Calculated properties

A nearest-neighbor Au(Si)–S(Si) pair in Si-I (charge +1, spin 1, about C3v symmetry, nucleus: Si with 3 Si at 2.33 to 2.34 Å and 1 Au at 2.40 Å, 2.4 Å from the atom with the most spin, mean of 3 alike) was studied in PBEsol on HSE06 geometries (remark: the ground state is unsure; the isotropic part lacks core polarization), where its Si-29 contact hyperfine constant equals -36.9 MHz and its ²⁹Si dipolar hyperfine coupling T (A∥ = a_iso + 2T) equals -11.8 MHz.
Within r2SCAN+rVV10 on r2SCAN geometries, Ga interstitial in a-Zn2SiO4 (charge state +3, EF at midgap, averaged over the lowest-energy site of each cell) (remark: not checked against measurements; a learned potential made the glass) is found to have a heat of solution relative to bulk Ga of -1.69 eV and an incorporation energy relative to an isolated Ga atom of -4.72 eV.
the gas-phase protolysis RhCl3 + (CH3)3CNH2 → Rh((CH3)3CNH)Cl2 + HCl was studied in PW6B95-D3(BJ)//ωB97X-D3(BJ) (remark: the same calculation in ωB97M-V missed its lab check on activation energies; a ground state's spin is unsure), where its ΔH‡(298 K) relative to separated reactants on the triplet surface equals -7.0 kJ/mol.
the dissociation of adsorbed MoF6 into adsorbed MoF5 and F on the Cl-covered, Si-terminated Mo3Si(110) surface (7.4 Cl nm⁻²) (slab area 1.35 × 10⁻¹⁴ cm² per cell) was studied in r2SCAN+rVV10//rev-vdW-DF2 (remark: the same calculation in rev-vdW-DF2 missed its lab check on clean surfaces' barriers; the layer rearranges into a higher form than its reference, and a lower one may exist; any barrier to entering the layer is left out), where its Ea,app (from the gas-phase reactant) equals -1.23 eV.
AlH2(acac) adsorbed on Al/Cu-terminated θ-CuAl2(101) (acac: acetylacetonate) was studied in optB88-vdW//rev-vdW-DF2 (remark: the same calculation in rev-vdW-DF2 missed its lab check), where its E_ads (negative if bound) equals -1.64 eV and its formation energy w.r.t. Al(s) + CH4(g) + H2O(g) + H2(g) equals 2.25 eV.
Within r2SCAN+rVV10 with HSE06 band edges, interstitial Ni in galena (PbS) in Fm-3m (remark: a lower state may be missing; a further charge may be stable; this method missed its lab check) is found to have a lowest thermodynamically stable charge state of 0.00 e.
water-induced Si–O bond scission in aqueous Si(GeH3)3-OH (a molecular model of SiGe) (microsolvated by 3 additional waters, in pure water, associative channel) was studied in PBE0-D3(BJ)/SMD//B3LYP-D4 (remark: this method missed its lab check; in ωB97M-V/SMD it lies below a neighboring minimum, so is no barrier from that side), where its ΔG(TS2, Si–O cleavage + H transfer) vs. separated reactants at 25 °C equals 75.9 kJ/mol.
Within r²SCAN, AlN (P63mc) with Se on 2.78% of the N sites (1.3×10²¹ cm⁻³) (periodic array of neutral dopants, at the undoped r2SCAN lattice, site symmetry m, no spin-orbit coupling) (remark: not checked against measurements) is found to have a total magnetic moment per dopant of 1 Bohr magnetons, a local magnetic moment of Se of 0.00 Bohr magnetons and a magnetic moment μNN on the neighbors of Se of 0.12 Bohr magnetons.
Within rev-vdW-DF2, the band of the up-and-down vibration of H bonded to three Mo (mixed with the in-plane vibration of H bonded to three Mo; one mode per cell) at the reacting site after the step N2H4 → NHNH2* + H* (N2H4 dissociates at a bond to H) on Mo(110)-(2×1)-O surface, 0.5 ML O in threefold hollows (computational cell 1.1 nm² in area) (remark: not checked against measurements; the product may have lower forms) is found to have an IR intensity per cell from the dynamic dipole normal to the surface of 1.2 km/mol.
wurtzite GaN alloyed with Be and Hf at 16.7% and 16.7% of the cation sites, respectively (no applied stress, one SQS realization with cell contents Ga32Be8Hf8N48, uniformly poled (one domain)) was studied in HSE (remark: not checked against measurements), where its elastic constant C11 equals 303 GPa, its elastic constant C12 equals 132 GPa, its elastic constant C13 equals 120 GPa, its elastic constant C33 equals 282 GPa and its elastic constant C44 equals 91 GPa.
The reaction W-O + NH3 → W-NH2 + H-O of one molecule with one W-O bond in amorphous WO3 (at the bond with the lowest transition state found) was studied in rev-vdW-DF2 on r2SCAN+rVV10 geometries (remark: barely checked against measurements; a learned potential made the glass; its cells are open ones, with large voids; probably about 0.2 eV too low, to judge by coupled cluster on molecules; the search is unsure in glasses with a metal), where its Ea (from the molecule's lowest state next to the bond) equals 1.08 eV.
the product complex of the gas-phase protolysis MoHCp(CO)3 + HI → MoHI(CO)3 + CpH (spin-zero state) was studied in ωB97X-D3(BJ), where its entropy change from the isolated reactants at 298 K and 1 bar equals -155.2 J/(mol K) and its Hirshfeld fragment charge (first reactant) equals 0.25 e.
the gas-phase ion-pair formation e⁻ + AsMe2(NHtBu) → AsMe(NHtBu)⁺ + CH3⁻ + e⁻ was studied in B2GP-PLYP-D3(BJ)//ωB97X-D3(BJ) (remark: not checked against measurements), where its reaction threshold energy from thermochemistry at 0 K equals 8.82 eV.
Within PBE0-D3(BJ)//ωB97X-D3(BJ), the gas-phase reaction Si(CH3)4 + SiH3N(CH3)2 → Si(CH3)3(N(CH3)2) + SiH3CH3 (remark: not checked against measurements) is found to have an enthalpy change of the reaction at 298 K of -6.5 kJ/mol.
Within r²SCAN, RuAl (CsCl prototype), Σ3 (111)[1-10] symmetric tilt grain boundary, Mo on Ru site (Ru substitutional site, 1.2 Å off the boundary plane, 1 solute/0.62 nm²) (remark: not checked against measurements) is found to have a solute segregation energy, referenced to a substitutional site in bulk RuAl (negative values favour segregation) of -0.77 eV.
The reaction Si-N + H2 → Si-H + H-N of one molecule with one Si-N bond in amorphous-phase Hf2Si2O5N2 (at one 1.74 Å bond picked as typical, with the attacked Si bonded to 1 O and 3 N, and the leaving N to 2 Si and 1 Hf at angles of 91° and 138° to the bond, before the molecule comes) was studied in r2SCAN+rVV10 (remark: a learned potential made the glass), where its atoms-in-molecules (AIM) charge on the Si undergoing attack equals 3.12 e and its net Bader charge on the departing N equals -2.10 e.
A Si atom (in C3H9ClSbSiTe; bonded to 3 C and Te) of the adsorbed product of the step O-SbCl2* + Te(SiMe3)2 → O-SbCl(Te(SiMe3))* + SiMe3Cl (earlier: SbCl3 binds at O-H and loses Cl as HCl) on α-cristobalite SiO2(101) surface with 4.9 single silanol groups per nm² (0.61 nm⁻² coverage) was studied in r2SCAN ΔSCF on r2SCAN+rVV10 geometries (remark: not checked against measurements; the product may have lower forms; less sure, as electrons probably drifted into a level that the hole pulls down), where its core-level Si 2p3/2 binding-energy shift (relative to Si bonded to 3 C and Te in gaseous Te(SiMe3)2) equals -0.12 eV and its final-state (screening) part of the Si 2p3/2 shift (relative to Si bonded to 3 C and Te in gaseous Te(SiMe3)2) equals -0.54 eV.
a near-interface V_O–H complex for HfO2/SiO2 on Si(001) in model 2 (0.0 Å beneath the top (001) surface of Si in contact with SiO2, interface 1) was studied in HSE (remark: one site in one model; a metastable level; this method missed its lab check), where its E(+1/0) − EV, with EV of Si equals 0.92 eV and its E(0/-1) − EV, with EV of Si equals 0.79 eV.
Within PBEsol on r2SCAN+rVV10 geometries, a free-standing (101) film of 8 cation layers cut from non-polar orthorhombic (Pbcn) Hf0.5Zr0.5O2 (indexed on a 4.9 × 5.7 × 5.2 Å cell, Hf and Zr in alternate planes, with 2 H2O taken up on each face per 41 Å² cell) (remark: the same calculation in r2SCAN+rVV10 missed its lab check; it may have no barrier to the lower form; only metastable) is found to have an E_surf (mean of both faces, relative to the crystal and free H2O at 0 K) of 0.24 J m⁻².
Within r²SCAN, polar orthorhombic HfO2 (space group Pca2_1) with 6.25% of the cations replaced by Ca and 12.5% by Ta (zero stress, single Hf26Ta4Ca2O64 SQS, single domain, axis 1 ∥ long axis, axis 3 ∥ P (fluorite reference)) (remark: not checked against measurements; the atoms moved further after the cell was relaxed, which leaves some stress) is found to have a piezoelectric tensor component d33 of -2.2 pm/V, a piezoelectric tensor component d31 of -5.1 pm/V, a piezoelectric tensor component d32 of -1.5 pm/V, a piezoelectric tensor component d15 of -2.9 pm/V, a piezoelectric tensor component d24 of 8.9 pm/V and an effective thin-film piezoelectric constant d33,f, clamped in plane, along c of -4.09 pm/V.
F on O's site next to N on O's site in cubic Y2O3 in Ia-3 (charge +1, spin 1/2, about C1 symmetry, nucleus: Y with 5 O at 2.21 to 2.32 Å and 1 N at 2.48 Å, 2.48 Å from the atom with the most spin) was studied in r2SCAN on HSE06 geometries, where its Voronoi spin population of the atom equals 0.032 electrons.
An O atom (bonded to 4 In; 3.11 Å from the defect) at interstitial H (charge -1; as H on metal; nearest metals In at 1.8 Å, In at 2.1 Å, In at 2.3 Å, In at 2.8 Å and In at 3.5 Å) in a-InGaO (In:Ga = 3:1) was studied in LAK on r2SCAN geometries (remark: such values missed their lab check; a learned potential made the glass; usually not the lowest form at this charge), where its ¹⁷O NMR quadrupolar coupling parameter C_Q equals 2.37 MHz.
Within r2SCAN-D4/SMD//B3LYP-D4, the aqueous oxidation of the In-As bond of InCl2(H2O)-AsH2 (a cluster model of InAs) by H2O2 (3 further explicit waters, etchant at 1 mol/L, an alternative to the lowest path found, one-step oxidation) (remark: this method missed its lab check; a closed shell was kept, though an open one is lower; the metal has fewer neighbors than in many solids, so may react far more easily than its film; the metal may hold too few waters; ωB97M-V's barriers on metals are below measured ones) is found to have an overall free-energy barrier ΔG‡ (25 °C, largest climb from the reactants or any earlier minimum) of 49.5 kJ/mol.
a (110)-oriented SrTiO3/SrZrO3 perovskite superlattice (cation planes per layer: 1 and 3, stress: zero, space group: P21, axes: pseudocubic with a ≤ b) was studied in GGA-PBEsol (remark: not checked against measurements; omits the quantum motion that keeps real SrTiO3 non-polar), where its average Ti polar off-centering along a equals 0.000 Å, its b component of the average Ti polar displacement equals 0.000 Å and its average c-axis polar displacement of titanium atoms equals 0.176 Å.
An ordered monolayer of the silanetriol C11H26O4Si (O-H* + R-Si(OH)3 → O-Si(OH)2R* + H2O, R = 11-hydroxyundecyl) on 4H-SiC(0001) with one OH on every top-layer Si atom (3.49 molecules/nm², 2 per cell) was studied in BEEF-vdW on rev-vdW-DF2 geometries (remark: this kind of calculation missed its lab check; on the hexagonally stacked one of this polytype's two terraces; such changes were mostly too negative; the silanes aren't cross-linked; the uncoated slab has two close forms, which differ in work function), where its work function shift ΔΦ on coating (vacuum-level step, excluding band bending) equals 1.36 eV.
An O atom (bonded to 1 Al at 1.86 Å and 2 Hf at 2.03 to 2.08 Å; 3.1 Å from the defect's centre; 2.0 Å into the monoclinic HfO2(001) from the electrode's outer plane) at Si on Ti's site (in the electrode's outer plane) in a stack of Ti3AlC(001)/monoclinic HfO2(001)/Ti3AlC(001) was studied in r2SCAN ΔSCF (remark: atoms' shifts narrowly missed their lab check; one small model of the interface; atoms move off their sites; the stack's own moments are left out; the shift's zero is unsure by a few tenths of an eV), where its O 1s core-level shift relative to the mean binding energy 3 to 5.5 Å from the metal in defect-free monoclinic HfO2(001) equals -0.62 eV.
CH3O on the (211) surface of iridium precovered with 1.8 CH2CHCH2 species per nm² (slab area 1.09 × 10⁻¹⁴ cm² per cell) was studied in rev-vdW-DF2, where its net adsorbate charge (Bader partitioning of the electron density) equals -0.43 e, its change in work function due to adsorption equals -0.06 eV and its upper end of the adsorbate's harmonic vibrational spectrum equals 2982 1/cm.
gaseous SiHClBrI (name: bromochloroiodosilane) was studied in G0W0@ωB97X-D3(BJ)//ωB97X-D3(BJ) (remark: not checked against measurements), where its negative of the energy of occupied level 8 relative to vacuum, counted from the highest, degenerate levels grouped equals 21.8 eV, its negative of the energy of occupied level 9 relative to vacuum, counted from the highest, degenerate levels grouped equals 24.8 eV and its negative of the energy of occupied level 10 relative to vacuum, counted from the highest, degenerate levels grouped equals 26.0 eV.
The Au(Al) defect in corundum (Al2O3) (charge +1, spin 1/2, about C1 symmetry, nucleus: Au with 6 O at 1.97 to 2.16 Å, part of the defect and with the most spin) was studied in PBEsol on HSE06 geometries (remark: transition-metal guests' couplings missed their lab check; the orbital term is left out, and may be large), where its A_iso(¹⁹⁷Au) equals -61.3 MHz and its dipolar part T of the ¹⁹⁷Au hyperfine coupling (A∥ = a_iso + 2T) equals 18.7 MHz.
Within DD-PBE0 on HSE06 geometries, a vanadium-on-Si substitution in β-Si3N4 in P6_3/m (charge -2, spin 3/2, about Cs symmetry, nucleus: Si with 4 N at 1.63 to 1.76 Å, 2.95 Å from the atom with the most spin, mean of 2 alike) (remark: the isotropic part lacks core polarization) is found to have a Si-29 contact hyperfine constant of -7.24 MHz and a ²⁹Si dipolar hyperfine coupling T (A∥ = a_iso + 2T) of 0.65 MHz.
Within rev-vdW-DF2, the elementary step Ta(CH3)2(NH)Cl2* → Ta(CH3)2NCl2* + H* on the N-terminated (10-11) surface of ε-phase TaN (remark: the barrier may be far too high, as the path may not begin at the reactant's lowest pose) is found to have a ZPE correction to the forward barrier of -0.22 eV.
The Fe(i) defect in hexagonal GaN (1 × 10^20 defects per cm^3, each with charge +1 and 3 unpaired electrons, no phonon scattering by free carriers) was studied in r2SCAN + T-matrix and Boltzmann transport (remark: this method missed its lab check on dopants that give free carriers; the defect's scattering is probably a little low; leaves out scattering by the defect's spin or reorientation), where its κL (⊥ c, 300 K) equals 107 W/mK and its lattice contribution to the thermal conductivity in the c direction at room temperature equals 97.0 W/mK.